DFT results

According to r2SCAN, CdZr2N in Cmcm, orthorhombic has a mass density of 7.534 g cm⁻³, a mean nearest-neighbor separation of 2.378 Å, an a-axis lattice constant of 3.291 Å, a cell parameter along the b axis of 18.10 Å, a c-axis length of 4.572 Å and a ⟨dNN⟩ (Cd site, 2-fold coordination) of 2.758 Å.
At the r2SCAN level, AuTa5 in C2/m, monoclinic shows a mass density of 17.08 g cm⁻³, a mean nearest-neighbor separation of 2.838 Å, an a-axis lattice constant of 10.27 Å, a cell parameter along the b axis of 3.467 Å, a c-axis length of 6.349 Å and a conventional unit cell angle β of 108.6 degrees.
According to r2SCAN, Al4InN2As3 in I-4m2, tetragonal has a mass density of 4.464 g cm⁻³, a mean nearest-neighbor separation of 2.192 Å, an a-axis lattice constant of 3.709 Å, a c-axis length of 25.71 Å and a ⟨dNN⟩ (N site, 4-fold coordination) of 2.038 Å.
At the r2SCAN level, SnZnCu4 in P-1, triclinic shows a mass density of 8.867 g cm⁻³, a mean nearest-neighbor separation of 2.550 Å, an a-axis lattice constant of 3.323 Å, a cell parameter along the b axis of 4.659 Å, a c-axis length of 6.015 Å and a ⟨dNN⟩ (Sn site, 12-fold coordination) of 2.770 Å.
According to PBEsol, Ga2Co4FeMn in P4/mmm, tetragonal has a mass density of 9.023 g cm⁻³, a mean nearest-neighbor separation of 2.436 Å, an a-axis lattice constant of 3.988 Å, a c-axis length of 5.623 Å and a ⟨dNN⟩ (Co site, 12-fold coordination) of 2.564 Å.
At the PBEsol level, AlSb in Cmcm, orthorhombic shows a mass density of 5.388 g cm⁻³, a mean nearest-neighbor separation of 2.802 Å, an a-axis lattice constant of 5.615 Å, a cell parameter along the b axis of 6.269 Å, a c-axis length of 5.209 Å and a shortest interatomic distance involving Al of 2.802 Å. Experimentally, AlSb (cubic, F-43m) has a density of 4.26 g/cm³ (298 K).
At the r2SCAN level, Cu2RbCsF6 in I422, tetragonal shows a mass density of 4.983 g cm⁻³.
At the HSE06 level, Al4CN2S in I-42m shows a mass density of 2.977 g cm⁻³, a mean nearest-neighbor separation of 1.972 Å, an a-axis lattice constant of 4.681 Å, a c-axis length of 9.165 Å and a ⟨dNN⟩ (S site, 4-fold coordination) of 2.264 Å.
According to r2SCAN, B20 CrSi (+1.5% biaxial strain in the (110) plane) has a mass density of 5.506 g cm⁻³, a mean nearest-neighbor separation of 2.297 Å, a shortest bond length from Cr to its first coordination sphere of 2.286 Å, a longest Cr–neighbour distance in the first coordination sphere of 2.844 Å and a (110) out-of-plane strain of -0.953 %. As measured, unstrained CrSi (B20, P213) has a density of 5.38 g/cm³.
At the r²SCAN+D3(BJ) level, C22Br14 in C2/m, monoclinic shows a mass density of 3.175 g cm⁻³, a mean nearest-neighbor separation of 1.562 Å, an a-axis lattice constant of 14.14 Å, a cell parameter along the b axis of 9.312 Å, a c-axis length of 11.21 Å and a conventional unit cell angle β of 101.3 degrees.
According to r2SCAN, TaZr4W5 in P4/mmm has a mass density of 13.27 g cm⁻³, a mean nearest-neighbor separation of 2.861 Å, an a-axis lattice constant of 3.298 Å, a c-axis length of 16.86 Å and a ⟨dNN⟩ (Zr site, 8-fold coordination) of 2.898 Å.
According to r2SCAN, VFeSc2O6 in R3, rhombohedral has a mass density of 4.494 g cm⁻³, a mean nearest-neighbor separation of 1.986 Å, an a-axis lattice constant of 5.195 Å, a c-axis length of 13.88 Å and a ⟨dNN⟩ (Fe site, 6-fold coordination) of 2.064 Å.